Relaxed structures from a DFT study of cleavage through a sheet of interstitial H in the (100) plane of Ga2O3 (C2/m); β-gallia-type structure, axes b < c < a, β = 104°, 11.29 H per nm² or 2 per primitive cell of the plane, neutral cell, cut between atomic planes 1.83 Å apart, with O outermost on both sides

They can include metastable forms, forms that only their symmetry keeps from distorting, and reference structures, such as a clean host or a free molecule. Many lattices were held, and may come from another functional. Learned potentials proposed many of the starting structures, and made any amorphous part.

A slab (8 Ga and 12 O atoms), relaxed in r2SCAN with the first 6 atoms held:
20
Lattice="3.045 0 0 0 5.8178 0 0 0 22.6" pbc="T T F"
Ga 0 5.721 10.206
O 1.522 4.51 10.277
O 1.522 1.307 10.381
O 0 0.123 12.21
O 0 2.738 12.314
Ga 1.522 1.527 12.385
O 1.522 1.629 6.262
O 1.522 4.149 6.289
Ga 0 2.887 6.52
Ga 1.522 5.805 7.166
O 0 0.002 8.232
O 0 2.86 8.417
Ga 1.522 2.897 9.428
Ga 0 4.35 13.162
O 1.522 4.387 14.174
O 1.522 1.428 14.359
Ga 0 1.443 15.425
Ga 1.522 4.361 16.071
O 0 3.099 16.302
O 0 5.618 16.329

A slab (8 Ga, 2 H and 12 O atoms), relaxed in r2SCAN with the first 6 atoms held:
22
Lattice="3.045 0 0 0 5.8178 0 0 0 22.6" pbc="T T F"
Ga 0 5.721 10.206
O 1.522 4.51 10.277
O 1.522 1.307 10.381
O 0 0.123 12.21
O 0 2.738 12.314
Ga 1.522 1.527 12.385
O 1.502 1.643 6.266
O 1.502 4.163 6.286
Ga 3.02 2.902 6.524
Ga 1.505 5.817 7.167
O 3.029 0.011 8.232
O 3.034 2.867 8.418
Ga 1.512 2.897 9.431
Ga 0.01 4.351 13.165
O 1.533 4.386 14.176
O 1.535 1.426 14.354
Ga 0.014 1.444 15.418
Ga 1.545 4.361 16.076
O 0.016 3.094 16.301
O 0.019 5.621 16.324
H 1.765 4.032 18.681
H 1.329 4.638 18.687

A slab (8 Ga, 2 H and 12 O atoms), relaxed in r2SCAN with the first 6 atoms held:
22
Lattice="3.045 0 0 0 5.8178 0 0 0 22.6" pbc="T T F"
Ga 0 5.721 10.206
O 1.522 4.51 10.277
O 1.522 1.307 10.381
O 0 0.123 12.21
O 0 2.738 12.314
Ga 1.522 1.527 12.385
O 1.504 1.645 6.265
O 1.504 4.165 6.286
Ga 3.022 2.904 6.524
Ga 1.507 0.001 7.166
O 3.031 0.011 8.232
O 3.035 2.867 8.419
Ga 1.513 2.897 9.431
Ga 0.009 4.351 13.165
O 1.531 4.386 14.177
O 1.534 1.426 14.354
Ga 0.013 1.444 15.418
Ga 1.539 4.361 16.077
O 0.013 3.094 16.302
O 0.016 5.622 16.324
H 1.701 4.011 18.684
H 1.393 4.691 18.683

A slab (8 Ga, 2 H and 12 O atoms), relaxed in r2SCAN with the first 6 atoms held:
22
Lattice="3.045 0 0 0 5.8178 0 0 0 22.6" pbc="T T F"
Ga 0.001 5.721 10.206
O 1.524 4.51 10.277
O 1.524 1.307 10.381
O 0.001 0.123 12.21
O 0.001 2.738 12.314
Ga 1.524 1.527 12.385
O 1.524 1.641 6.264
O 1.524 4.161 6.288
Ga 0.001 2.899 6.521
Ga 1.524 5.816 7.166
O 0.001 0.011 8.232
O 0.001 2.864 8.417
Ga 1.524 2.901 9.429
Ga 0.001 4.353 13.259
O 1.524 1.346 14.27
O 1.524 4.368 14.336
Ga 0.001 1.469 15.246
O 0.001 2.968 16.239
O 0.001 5.779 16.336
Ga 1.524 4.128 16.379
H 0.001 0.171 17.279
H 1.524 4.447 17.913

A slab (8 Ga, 2 H and 12 O atoms), relaxed in r2SCAN with the first 6 atoms held:
22
Lattice="3.045 0 0 0 5.8178 0 0 0 22.6" pbc="T T F"
Ga 0 5.721 10.206
O 1.522 4.51 10.277
O 1.522 1.307 10.381
O 0 0.123 12.21
O 0 2.738 12.314
Ga 1.522 1.527 12.385
O 1.538 1.645 6.265
O 1.538 4.165 6.287
Ga 0.022 2.904 6.524
Ga 1.535 0.002 7.167
O 0.011 0.011 8.232
O 0.008 2.867 8.419
Ga 1.53 2.897 9.431
Ga 3.037 4.351 13.165
O 1.515 4.388 14.177
O 1.514 1.429 14.353
Ga 3.035 1.447 15.417
Ga 1.502 4.364 16.077
O 3.029 3.098 16.301
O 3.031 5.626 16.324
H 1.357 4.727 18.647
H 1.607 4.024 18.675
